DFT results

Calculations on a neutral S atom on Si's site in 2×1-reconstructed clean Si(001) surface at +1.5% biaxial in-plane strain (surface cell area 2.44 nm²) with r2SCAN+rVV10 (remark: this method missed its lab check; its electronic state is in doubt; may include the trapping of the dopant's carrier; the reference's carrier lies at the surface, so it depends on that one's depth) yield an energy of the atom in the outermost layer relative to the ninth layer of -2.98 eV, a layer-9-to-layer-3 segregation energy, beneath-dimer-row position, negative values favour segregation of -1.18 eV, an energy change on moving the atom from the ninth to the fourth layer, between dimer rows of -0.28 eV and an E_seg, 9th → 6th layer (negative if favorable) of -0.21 eV.